Computed values

RbGaSb4 in Pnma (temperature: 300) was studied in Boltzmann equation in PET-MAD, on a structure that the potential relaxed and DFT didn't, where its mean lattice thermal conductivity κ<sub>L</sub> at room temperature (BTE, machine learning potential) equals 1.27 W/m-K, its maximum directional lattice thermal conductivity κ<sub>lat</sub> at room temperature (BTE with MLIP force constants) equals 2.52 W/m-K, its MLIP-BTE phonon thermal conductivity at room temperature, minimised over all directions equals 0.58 W/m-K, its lattice thermal conductivity anisotropy ratio κ<sub>max</sub>/κ<sub>min</sub> at room temperature (BTE, machine-learned potential) equals 4.34, its κ<sub>L</sub>,avg (300 K, isotopically pure, BTE, MLIP) equals 1.28 W/m-K and its average phonon linewidth-to-frequency ratio at room temperature from the Boltzmann transport equation with a machine-learned interatomic potential equals 1.40 %.
Within Boltzmann equation in PET-MAD, on a structure that the potential relaxed and DFT didn't, Zr4O5N2 in Cc (temperature: 300) is found to have a mean lattice thermal conductivity κ<sub>L</sub> at room temperature (BTE, machine learning potential) of 3.99 W/m-K, a maximum directional lattice thermal conductivity κ<sub>lat</sub> at room temperature (BTE with MLIP force constants) of 4.45 W/m-K, a MLIP-BTE phonon thermal conductivity at room temperature, minimised over all directions of 3.52 W/m-K, a lattice thermal conductivity anisotropy ratio κ<sub>max</sub>/κ<sub>min</sub> at room temperature (BTE, machine-learned potential) of 1.26, a κ<sub>L</sub>,avg (300 K, isotopically pure, BTE, MLIP) of 4.00 W/m-K and an average phonon linewidth-to-frequency ratio at room temperature from the Boltzmann transport equation with a machine-learned interatomic potential of 2.96 %.